{"formula": "B₃Sb₂As", "sg": "Imm2", "case": "+0.75% biaxial strain in the (001) plane", "xc": "LDA", "theoretical VBM–CBM gap [eV]": 0.70}
{"formula": "HfNbTi₂Si₄", "sg": "Pmmm", "case": "at 5 GPa", "xc": "r²SCAN", "maximum first-shell Si–neighbour separation r_max [Å]": 2.955, "relative volume change [%]": -3.593}
{"formula": "tin(IV) chloride", "sg": "P2/c", "xc": "GLLB-SC", "remark": "doubtful", "orientationally averaged effective hole mass (harmonic average) [m_0]": 2.471}
{"formula": "In4P3N", "sg": "P-43m", "xc": "LDA", "remark": "doubtful", "electronic density of states near the Fermi level (within about 0.2 eV) [states/eV per atom]": 0.036}
{"formula": "4H-silicon carbide", "case": "+0.5% biaxial strain in the (0001) plane", "xc": "SCAN", "m_e* [m_0]": 0.35, "experiment": "unstrained SiC (4H, P63mc): electron mass = 0.36 m_e (conductivity)"}
{"formula": "GeSi₃O₈", "sg": "Immm", "case": "+0.75% biaxial strain in the (001) plane", "xc": "PBEsol", "atomic volume [Å3/atom]": 8.4}
{"formula": "yttrium chromite", "sg": "R3̄c", "xc": "PBE", "heat of formation [eV/atom]": -2.75}
{"formula": "CdZn₅O₆", "sg": "P3m1", "case": "at 8 GPa", "xc": "PBE", "a-axis length [Å]": 3.260, "lattice parameter c [Å]": 16.11, "ρ [g/cm³]": 5.995, "average nearest-neighbor distance ⟨d_NN⟩ [Å]": 1.977, "d_min(Cd–first shell) [Å]": 2.142, "maximum first-shell Cd–neighbour separation r_max [Å]": 2.193}
{"formula": "tetragonal hafnia", "xc": "PBE", "m_e* [m_0]": 0.92}
{"formula": "SrPbSn₂O₆", "sg": "P4/mmm", "xc": "SevenNet-0 (machine-learned potential)", "lowest zone-center optical phonon frequency (negative if imaginary) [cm^-1]": -92.22}
{"formula": "Rb₂Pd₃Se₄", "sg": "Fddd", "xc": "PBE0@PBE", "theoretical VBM–CBM gap [eV]": 2.54}
{"formula": "triniobium octachloride", "case": "two-dimensional crystal, on the lattice of Nb3Br8", "xc": "PBE", "remark": "doubtful: the average over energy may be far from the value at the Fermi level itself, and can even change the other way", "electronic density of states near the Fermi level (within about 0.2 eV) [states/eV per atom]": 0.462}